formula, symmetry, case, theory, remark, result
RuCoNi₂Si₈, #10, -, MS2, -, mean density of states in a window of roughly ±0.4 eV centred on E_F 0.260 states/eV per atom
Ti₂CN, #164, -, LAK, -, mean density of states in a window of roughly ±0.4 eV centred on E_F 0.273 states/eV per atom
Ta₄WVC₆, #156, (0001) in-plane biaxial strain of -3.6%, r²SCAN, -, mean density of states in a window of roughly ±0.4 eV centred on E_F 0.353 states/eV per atom
TaVC₂, #156, -, r²SCAN, -, mean density of states in a window of roughly ±0.4 eV centred on E_F 0.464 states/eV per atom; spin polarisation of the electronic states near the Fermi level 1.10 %; maximum local spin moment 0.631 Bohr magnetons
ZrMo₂ReS₈, #156, -, PBE+D3(BJ), doubtful, mean density of states in a window of roughly ±0.4 eV centred on E_F 0.289 states/eV per atom
Ta3Al3C5, P63/mmc, -, optB88-vdW, -, mean density of states in a window of roughly ±0.4 eV centred on E_F 0.258 states/eV per atom
TaNb7P8, P2/m, -, LAK, -, mean density of states in a window of roughly ±0.4 eV centred on E_F 0.663 states/eV per atom
ScRe6Sn6, P6/mmm, on the lattice of ScMn6Sn6, LDA, -, mean density of states in a window of roughly ±0.4 eV centred on E_F 0.823 states/eV per atom
Ti₆AlSiC₄, #187, -, r²SCAN, -, mean density of states in a window of roughly ±0.4 eV centred on E_F 0.294 states/eV per atom
NbMo₂WSe₈, #25, (010) in-plane biaxial strain of +0.75%, GFN1-xTB (tight binding), -, "mean density of states in a window of roughly ±0.4 eV centred on E_F 0.389 states/eV per atom; energy difference ΔE with respect to the unstrained lattice 1.141 meV/atom; average in-plane normal stress (+ tensile, − compressive) 1.149 GPa"
TiCrAlC, #156, ordered P3m1 structure with 33% unlike-atom pairs, LDA, -, mean density of states in a window of roughly ±0.4 eV centred on E_F 0.615 states/eV per atom
Na₉Ga₄, #63, (001) in-plane biaxial strain of +1%, PBEsol, doubtful, mean density of states in a window of roughly ±0.4 eV centred on E_F 0.414 states/eV per atom
Co7PtPd6, P4/mmm, -, PBE, -, mean density of states in a window of roughly ±0.4 eV centred on E_F 1.182 states/eV per atom; spin polarisation of the electronic states near the Fermi level -72.17 %; maximum local spin moment 1.906 Bohr magnetons
Zr4W3N7, C2/m, -, PBEsol, -, mean density of states in a window of roughly ±0.4 eV centred on E_F 0.267 states/eV per atom
HfTa₂N₃, #10, -, SCAN, -, mean density of states in a window of roughly ±0.4 eV centred on E_F 0.343 states/eV per atom
Li₄Fe₄As₃Bi, #99, -, PBE, -, mean density of states in a window of roughly ±0.4 eV centred on E_F 0.662 states/eV per atom; spin polarisation of the electronic states near the Fermi level -30.45 %; maximum local spin moment 0.423 Bohr magnetons
VMn₃O₈, #166, -, PBE+D3(BJ), -, mean density of states in a window of roughly ±0.4 eV centred on E_F 0.311 states/eV per atom; maximum local spin moment 2.886 Bohr magnetons
CuAl₅, #59, pressurized to 4.5 GPa, LAK, -, mean density of states in a window of roughly ±0.4 eV centred on E_F 0.356 states/eV per atom
Ti₂NbMoS₈, #12, (100) in-plane biaxial strain of +1%, GFN1-xTB (tight binding), -, mean density of states in a window of roughly ±0.4 eV centred on E_F 0.939 states/eV per atom
alpha-RhBi₂, -, "+3% biaxial strain in (001), no Poisson relaxation", PBEsol, -, "mean density of states in a window of roughly ±0.4 eV centred on E_F 0.420 states/eV per atom; energy difference ΔE with respect to the unstrained lattice 29.54 meV/atom; average in-plane normal stress (+ tensile, − compressive) 6.091 GPa"
BaSrPt₁₀, #191, "+2% biaxial strain in (0001), no Poisson relaxation", PBEsol, -, mean density of states in a window of roughly ±0.4 eV centred on E_F 0.803 states/eV per atom
NbMoN2, P-6, -, PBEsol, -, mean density of states in a window of roughly ±0.4 eV centred on E_F 0.478 states/eV per atom
Hf₂WVO₈, #65, -, r²SCAN+rVV10, -, mean density of states in a window of roughly ±0.4 eV centred on E_F 0.299 states/eV per atom; spin polarisation of the electronic states near the Fermi level 73.37 %; maximum local spin moment 1.897 Bohr magnetons
Pd₄S₅F₃, #44, -, PBE, -, mean density of states in a window of roughly ±0.4 eV centred on E_F 0.529 states/eV per atom
GaB2N3, P-6m2, -, r²SCAN+D3(BJ), -, mean density of states in a window of roughly ±0.4 eV centred on E_F 0.230 states/eV per atom
Co2Pd2SiGe, Pm, on the lattice of Co2Ni2SiGe, vdW-DF-cx, -, mean density of states in a window of roughly ±0.4 eV centred on E_F 0.623 states/eV per atom
K4Bi3, Cmcm, -, PBEsol, -, mean density of states in a window of roughly ±0.4 eV centred on E_F 0.403 states/eV per atom
WMo3N4, P3m1, P3m1 order with 12% unlike pairs, PBE, -, mean density of states in a window of roughly ±0.4 eV centred on E_F 0.382 states/eV per atom
Sn₂Si₄C₅Ge, #156, (0001) in-plane biaxial strain of -1.5%, PBE, doubtful, mean density of states in a window of roughly ±0.4 eV centred on E_F 0.155 states/eV per atom
GeTi₂O₄, #227, -, PBE, -, mean density of states in a window of roughly ±0.4 eV centred on E_F 0.595 states/eV per atom; spin polarisation of the electronic states near the Fermi level 53.91 %; maximum local spin moment 0.546 Bohr magnetons
WGe2SiO8, Cmm2, -, optB86b-vdW, -, mean density of states in a window of roughly ±0.4 eV centred on E_F 0.238 states/eV per atom
HfZrMo₄N₆, #156, (0001) in-plane biaxial strain of +1.6%, PBE, -, "mean density of states in a window of roughly ±0.4 eV centred on E_F 0.413 states/eV per atom; energy difference ΔE with respect to the unstrained lattice 8.848 meV/atom; average in-plane normal stress (+ tensile, − compressive) 8.037 GPa"